Computed values

Task: estimate the PBEsol on HSE06 geometries result for C on O's site in wurtzite ZnO [P63mc] (charge +1, spin 3/2, about C3v symmetry, nucleus: Zn with 3 O at 1.93 to 1.94 Å and 1 C at 2.14 Å, 2.14 Å from the atom with the most spin, mean of 3 alike) (remark: this charge is never the stable one; the isotropic part lacks core polarization).
Answer: isotropic ⁶⁷Zn hyperfine coupling a 3.62 MHz and axial ⁶⁷Zn hyperfine coupling b (A∥ = a + 2b) 4.44 MHz